## the gas-phase ion-pair formation e⁻ + SnBrI → SnI⁺ + Br⁻ + e⁻
B2GP-PLYP-D3(BJ)//ωB97X-D3(BJ) results
remark: not checked against measurements
thermochemical threshold energy at 0 K: 7.00 eV

## gas-phase dissociative electron attachment e⁻ + Ta(tBu)F4 → Ta(tBu)F3⁻ + F
PBE0-D3(BJ)//ωB97X-D3(BJ) results
remark: not checked against measurements
thermochemical threshold energy at 0 K: 5.01 eV

## gas-phase DEA reaction Ga(O)H + e⁻ → GaO + H⁻
r2SCAN-D4//ωB97X-D3(BJ) results
remark: not checked against measurements
thermochemical threshold energy at 0 K: 2.26 eV

## electron-impact fragmentation of CF3CH2I gas into the cation CF3CHI⁺ and the atomic anion H⁻, parent molecule: 1,1,1-trifluoro-2-iodoethane
CCSD(T)//ωB97X-D3(BJ) results
remark: not checked against measurements
thermochemical threshold energy at 0 K: 12.32 eV